DFT results

Task: estimate the r2SCAN meta-GGA result for tetragonal ZrRh₄Al₅ (space group P4/mmm, tetragonal).
Answer: states at the Fermi level per eV per atom of its element (Zr 4d) 0.65, states at the Fermi level per eV per atom of its element (Rh 4d) 0.31 and states at the Fermi level per eV per atom of its element (Al 3p) 0.14